Calculated properties

| Formula | Space group | System | Functional | Remark | Result |
|---|---|---|---|---|---|
| TiB2 | P6/mmm | Mg migration by the vacancy mechanism, on Ti's site, paired with a vacancy of Ti | optB86b-vdW on r2SCAN geometries | the same calculation in r2SCAN missed its lab check; may not be converged with the cell's size | activation energy of diffusion at a fixed vacancy concentration 5.79 eV |
| Cl_O-doped Zn2SnO4 (P4122) at 6.25% site fraction, 3.1×10²¹ Cl/cm³ | - | periodic array of neutral dopants, site beside 3 Zn and 1 Sn, at the undoped r2SCAN lattice, no spin-orbit coupling | DFT (r2SCAN) | not checked against measurements | Fermi level above the conduction band edge (undoped host with as many electrons in rigid bands) 1.912 eV; density of states at the Fermi level (undoped host with as many electrons in rigid bands) 3.6e+21 per eV per cm³ |
| Co monomer on Cu(100) with a quarter of the first-layer atoms replaced by Pd | - | - | transition-state theory on PBEsol with r2SCAN+rVV10's prefactor | not checked against measurements; the added element's arrangement is assumed | rate per path of hopping in the easiest direction (25 °C) 0.47 s⁻¹; rate per path of hopping in the easiest direction (100 °C) 190 s⁻¹; rate per path of hopping in the easiest direction (250 °C) 170000 s⁻¹; rate per path of hopping in the easiest direction (400 °C) 7.3e+06 s⁻¹ |
| amorphous In-Ga-Zn oxide (In:Ga:Zn = 1:1:2) | - | O atom (neighbours Ga at 1.85 Å (which has 4 O), Ga at 1.87 Å (4 O), Zn at 1.89 Å (4 O); 3.71 Å from the defect) at an O vacancy (charge 0; the missing O was bonded to 2 Ga and 1 Zn; nearest metals Zn at 1.5 Å, Ga at 1.8 Å, Ga at 2.1 Å, Zn at 3.1 Å and Zn at 3.3 Å) | DFT (r2SCAN) | such values missed their lab check; a learned potential made the glass; includes a lasting rearrangement of the glass | quadrupole coupling C_Q of ¹⁷O 4.27 MHz; field-gradient asymmetry η 0.47 |
| near-interface Ga dangling bond with three N back-bonds at SiO2 on both polar faces of Al0.25Ga0.75N | - | 0.6 Å into the Al0.25Ga0.75N from interface 1, the metal face, (0001), of Al0.25Ga0.75N against SiO2, total charge 0, reaction: Ga-H → bare Ga + H on a nearby anion | r2SCAN + transition-state theory with a kT/h prefactor | one path at one site in one model; not checked against measurements | log10 of the zero-point-corrected forward rate per second (at 125 °C) -11.7; log10 of the zero-point-corrected forward rate per second (at 400 °C) -1.4 |
| La2O3 bulk | P-3m1 | etch reaction 1/2 La2O3(s) + 3 HCl(g) + 2 CO(g) → LaCl3(CO)2(g) + 1.5 H2O(g) | HSE06-D3(BJ)//r2SCAN+rVV10 | only r2SCAN+rVV10 has a lab check's verdict; the last uptake includes an O atom's return to its site | overall reaction energy per atom removed -0.31 eV |
| near-interfacial V_O defect with one N atom added, a-Al2O3 on a-InGaZnO4 | - | d_int = 0.6 Å (in a-Al2O3, from interface #1) | HISS | one site in one model; a metastable level in HSE06; the passivant doesn't stay bonded at the defect; the defect moves or rebonds away from this site; includes a wider rearrangement of the stack; its depth differs with its charge; the same calculation in HSE06 missed its lab check | transition level above valence band of amorphous InGaZnO4 (+4/+3) 3.44 eV |
| Pt(111)/Pca2_1-Hf0.5Zr0.5O2(111)/Pt(111) junction in short circuit | - | 6 cation planes thick, ordered alloy, fcc Pt strained to fit the film, abrupt single-domain model, polarization counted from cubic fluorite, with 1/2 O added and 1/2 H added for each outermost cation at its top interface | PBEsol on r2SCAN+rVV10 geometries | not checked against measurements; an electrode reconstructed; such voltages were far off in lab checks, mostly with the wrong sign | built-in voltage (top electron barrier minus bottom, at zero displacement field) 0.40 V |
| InAl3P4 | P-43m | interstitial Ru, an ordered alloy | hybrid DFT (HSE06) | a lower state may be missing; less sure for a partly filled d or f shell; a charge may not be stable; the host's gap may be too narrow; this method missed its lab check | transition level above valence band (0/-1) 2.09 eV; transition level below conduction band (0/-1) 0.31 eV; transition level above valence band (-1/-2) 2.12 eV; transition level below conduction band (-1/-2) 0.28 eV |
| Al(CH3)3 adsorbed on Ru(0001) precovered with 1.3 hfac per nm² | - | 1.59 nm² cell, hfac: hexafluoroacetylacetonate | rev-vdW-DF2 | this method missed its lab check on clean surfaces; an adsorbed state may be short-lived | adsorption energy (negative if bound) -1.98 eV |
| AlN(0001), with three F for every four top Al atoms | - | Cl atom (bonded to Al, and to Al of the surface) of intact adsorbed AlMe2Cl, coverage 1.00 per nm² | r2SCAN ΔSCF on r2SCAN+rVV10 geometries | not checked against measurements; the slab has an unscreened polarization field; at best metastable, as a reacted form is lower; a bond of the surface opens | core-level Cl 2p3/2 binding-energy shift (relative to Cl bonded to Al in gaseous AlMe2Cl) 0.86 eV; initial-state part of the Cl 2p3/2 shift (relative to Cl bonded to Al in gaseous AlMe2Cl) 2.25 eV; final-state (screening) part of the Cl 2p3/2 shift (relative to Cl bonded to Al in gaseous AlMe2Cl) -1.39 eV |
| an O vacancy in amorphous In-Mg-Zn oxide (In:Mg:Zn = 3:1:2) | - | mean over sites, Fermi level at the conduction band minimum, against ½O2 | DD-PBE0 | a learned potential made the glass; not checked against measurements | formation energy (charge +2) 3.16 eV |
| monoclinic ZrO2 | P21/c, monoclinic | interstitial N, total magnetic moment 1 μB for q = +4 and 0 μB for q = +3, metastable configuration at q = +4 | hybrid DFT (HSE06) | one charge is never the lowest (negative U); the host itself traps this carrier about as well | transition level above valence band (+4/+3) 0.02 eV; transition level below conduction band (+4/+3) 5.27 eV |
| SiO2(101) (α-cristobalite, 4.9 single silanols/nm²) | - | band of the symmetric Mo-Cl stretch of Cl bonded to Mo (mixed with the skeletal bend at Mo bonded to two Cl, N and two O; one mode per cell) at the reacting site after the step O-MoOCl3* + NH3 → O-MoOCl2(NH2)* + HCl (earlier: MoOCl4 binds at O-H and loses Cl as HCl), in-plane cell area of 1.6 nm² | DFT-PBEsol | not checked against measurements; the product may have lower forms; less sure, as it couples to atoms that were held | infrared intensity (per cell, field normal to the surface) 0.3 km/mol |
| fluorine-passivated Si(100)-2×1 surface with one fluorine atom on each dimer atom | - | etch step ClF(g) → Cl (on the site's own Si) + F (on a further Si and a further Si), with the surface's Si-Si parted (the first reaction of ClF near the Si-Si dimer bond of (*Si)2(*SiF)SiF), simulation cell of 1.18 nm² | RPBE//r2SCAN+rVV10 | r2SCAN+rVV10 missed its lab check on barriers; another bond may react more easily | reverse barrier 3.31 eV |
| Si-Si bond cleavage in Si(SiH3)2(OH)-SiH3 (a cluster model of silicon) by OH⁻ in aqueous solution | - | with 2 extra explicit water molecules and 1 M etchant, via an associative route | r2SCAN-D4/SMD//B3LYP-D4 | this method missed its lab check | Gibbs energy of the reactant complex relative to the separated reactants (25 °C) -34.8 kJ/mol; Gibbs energy of the first transition state relative to the separated reactants (Si-O forms and H transfer, 25 °C) 25.2 kJ/mol; Gibbs energy of the first intermediate relative to the separated reactants (adduct, 25 °C) 6.4 kJ/mol; Gibbs energy of the second transition state relative to the separated reactants (Si-Si breaks, 25 °C) 20.8 kJ/mol; Gibbs energy of the second intermediate relative to the separated reactants (with the bond broken and a new group on the center, 25 °C) -6.6 kJ/mol; Gibbs energy of the third transition state relative to the separated reactants (H transfer, 25 °C) -13.2 kJ/mol |
| 4H-SiC | - | substitutional P on the C site next to substitutional Sc on the Si site, ground-state structure at each charge state q | DD-r2SCAN | not checked against measurements | lowest principal value of the elastic dipole (positive if it expands the crystal) (charge 0) 16.7 eV; middle principal value of the elastic dipole (positive if it expands the crystal) (charge 0) 36.5 eV; highest principal value of the elastic dipole (positive if it expands the crystal) (charge 0) 36.5 eV |
| bare Rh(111) surface | - | F atom (in F5W; bonded to W, and to Rh of the surface; one of 2 alike) of the adsorbed product of the step WF6 → WF5* + F*, adsorbed at a surface density of 1.01 × 10¹⁴ per cm² | r2SCAN ΔSCF on r2SCAN+rVV10 geometries | its lab check passed, but had no case like this; the product may have lower forms | core-level F 1s binding energy (from the Fermi level, calibrated to one measured line) 684.04 eV |
| monoclinic HfO2 | P21/c | Ba on Hf's site next to Ti on Hf's site, charge -2 | DFT (r2SCAN) | - | Bader charge of O (one atom 5.1 Å from the defect's centre) -1.29 e |
| wurtzite ZnO(0001) film sandwiched between two Ni(111) electrodes under short-circuit boundary conditions | - | 8 cation monolayers numbered in the direction of the polarization, single-domain state, abrupt contacts to face-centred cubic Ni strained onto the film | r2SCAN+rVV10 | not checked against measurements | mean cation Bader charge in cation plane 7 1.26 e; mean cation Bader charge in cation plane 8 1.05 e |
| RhSi | Pnma, orthorhombic | interstitial S, preferred site, S with 1 Si and 3 Rh as neighbors, host Si displaced from regular lattice positions, H2S as S source and H2 as by-product | PBEsol on rescaled r2SCAN geometries | not checked against measurements | solution energy (without zero-point energy) 3.88 eV; solution energy (with zero-point energy from r2SCAN) 3.82 eV |
| isolated W adatom on W(110) with 0.25 ML of Zr substituted into the surface layer | - | - | transition-state theory on r2SCAN+rVV10 | not checked against measurements; the added element's arrangement is assumed | rate per path of hopping in the easiest direction (25 °C) 7.2e-31 s⁻¹; rate per path of hopping in the easiest direction (100 °C) 2.8e-22 s⁻¹; rate per path of hopping in the easiest direction (250 °C) 1.7e-12 s⁻¹; rate per path of hopping in the easiest direction (400 °C) 4.5e-07 s⁻¹ |
| gaseous N,N'-dimethylacetamidine (HMe-amd) | - | C atom (bonded to 2 N and C), gas phase, single molecule | CCSD(T) with a fixed core hole on r2SCAN+rVV10 geometries | - | core-level C 1s binding-energy shift (relative to C bonded to 4 H in gaseous CH4) 1.36 eV |
| gas-phase dissociative ionization e⁻ + Rh(NH2)(chd) → Rh(NH2) + chd⁺ + 2 e⁻ | - | chd: 1,3-cyclohexadiene | CCSD(T)//ωB97X-D3(BJ) | not checked against measurements; some of this molecule's thresholds have a large triples correction | thermochemical threshold energy at 0 K 11.57 eV |
| gas-phase protolysis Ni(dmap)2 + CH3OH → Ni(CH3O)(dmap) + Hdmap | - | Hdmap: 1-dimethylamino-2-propanol, dmap: 1-dimethylamino-2-propoxide | transition-state theory with Eckart tunneling on r2SCAN-D4//ωB97X-D3(BJ) (ωB97X-V for some structures) | the same calculation in ωB97M-V missed its lab check on rates; in ωB97M-V at 300 °C it's limited by the products' separation, so only an upper bound; needs a change of spin, so may be far slower; another path, which needs no crossing of spins, may set the rate; overstated, as the saddle lies below the reactants | log10 of the rate constant in cm³ molecule⁻¹ s⁻¹ (100 °C, triplet path, high-pressure limit) -18.4; log10 of the rate constant in cm³ molecule⁻¹ s⁻¹ (200 °C, triplet path, high-pressure limit) -15.7; log10 of the rate constant in cm³ molecule⁻¹ s⁻¹ (300 °C, triplet path, high-pressure limit) -13.9; log10 of the rate constant in cm³ molecule⁻¹ s⁻¹ (400 °C, triplet path, high-pressure limit) -12.7 |
| MoB-type WB | - | J ⟂ [1-10] within the (111) surface plane, single crystal, Fuchs-Sondheimer-type diffuse surfaces with p = 0 | r2SCAN + a Boltzmann size-effect model | not checked against measurements; its bulk resistivity comes from a calculation that missed its lab check | thin-film resistivity at 295 K (5 nm thick) 32.6 μΩ cm; thin-film resistivity at 295 K (10 nm thick) 25.7 μΩ cm; thin-film resistivity at 295 K (20 nm thick) 22.0 μΩ cm |
| uncoated GaN(10-10) substrate | - | ordered monolayer of the sulfonic acid C8H18O3S (R-SO3H → RSO3* + H*, R = octyl, H* on a surface anion), 2-molecule cell, 4.06 molecules/nm² | rev-vdW-DF2 | this kind of calculation missed its lab check; such tilts were far too large | mean tilt of the tails from the surface normal 43 degrees |
| amorphous phase of In-Ga-Zn-O with 2:1:3 cation stoichiometry | - | O atom (bonded to 1 In and 2 Ga; 2.87 Å from the defect) at an O vacancy holding one H (charge -1; as H on metal; the missing O was bonded to 1 Ga and 3 Zn; nearest metals Ga at 1.8 Å, Zn at 1.9 Å, Zn at 2.5 Å, Zn at 2.9 Å and Zn at 3.3 Å) | LAK on r2SCAN geometries | such values missed their lab check; a learned potential made the glass; it may ionize in a larger cell; metals trap two of the electrons, and in HSE06 such forms are almost never as stable as charge +1 | quadrupole coupling C_Q of ¹⁷O 4.08 MHz |
| tetragonal SrTiO3 | I4/mcm, tetragonal | substitutional Mo on the Ti site, charge +2, atom: O with 1 Mo at 1.90 Å, 1 Ti at 2.08 Å and 4 Sr at 2.71 to 2.92 Å, 1.9 Å from the defect | r2SCAN ΔSCF | such values missed their lab check | core-level O 1s binding-energy shift (relative to the same site in the perfect crystal) 0.53 eV; core-level O 1s binding-energy shift (relative to the mean over O's sites in the perfect crystal) 0.53 eV; initial-state part of the O 1s shift (relative to the same site in the perfect crystal) 0.68 eV; final-state (screening) part of the O 1s shift (relative to the same site in the perfect crystal) -0.15 eV |
| atomic Co adsorbed on Al/Co-terminated CoAl(110) precovered with 2.2 I per nm² | - | 0.91 nm² cell | rev-vdW-DF2 | this method missed its lab check on clean surfaces | formation energy (against Co(s)) 1.02 eV |
| Ir(111), with a quarter layer of O in fcc hollows (2×2) | - | C atom (in C4H12N2Si; bonded to 3 H and N; one of 4 alike) of reacted SiH2(NMe2)2 (split into C4H12N2Si (on Ir and O), H (on O) and H (on Ir)), coverage 0.98 per nm² | PBEsol ΔSCF on r2SCAN+rVV10 geometries | its lab check passed, but had no case like this; other products may be lower; the hole is probably overscreened in this small cell | core-level C 1s binding energy (from the Fermi level, calibrated to one measured line) 285.82 eV |
| amorphous InGaO_x (In/Ga = 1/5) | - | O atom (bonded to 3 Ga; to 2 Ga without the defect; 2.30 Å from the defect) at an O vacancy holding one H (charge -1; as H on metal; the missing O was bonded to 3 Ga; nearest metals Ga at 1.6 Å, Ga at 1.8 Å, Ga at 2.5 Å, Ga at 3.4 Å and Ga at 3.6 Å) | LAK on r2SCAN geometries | such values missed their lab check; a learned potential made the glass; metals trap two of the electrons, and in HSE06 such forms are almost never as stable as charge +1 | quadrupole coupling C_Q of ¹⁷O 4.98 MHz |